{"compound": "a shorted capacitor of polar (Pca21) HfO2 (001) between Ti-ended TiN(111) electrodes", "system": "8 cation planes thick, rock-salt TiN strained to fit the film, abrupt single-domain model, polarization counted from cubic fluorite, with 1/2 O added and 1/2 H added for each outermost cation at its top interface, polarized toward the top interface, at the interface that the polarization points away from", "method": "r2SCAN+rVV10", "remark": "not checked against measurements", "surface density of contacts between the film's O and the electrode's Ti [per nm²]": 22.9, "minimum distance between O in the film and Ti in the electrode [Å]": 2.07, "mean contact distance d(O_film–Ti_electrode) [Å]": 2.16, "surface density of contacts between the film's Hf and the electrode's Ti [per nm²]": 28.0, "minimum distance between Hf in the film and Ti in the electrode [Å]": 2.93, "mean contact distance d(Hf_film–Ti_electrode) [Å]": 3.45}